First-principles data

formula, symmetry, system, functional, remark, density of electronic states g(E) within roughly 0.2 eV on either side of the Fermi level [states/eV per atom]
MgYbGa4, "P-6m2, No. 187", -, r2SCAN, doubtful, 0.264
HfPdIn, "P-62m, No. 189", "(10-10) surface plane, film 6.6 angstroms in thickness", HSE06, -, 0.635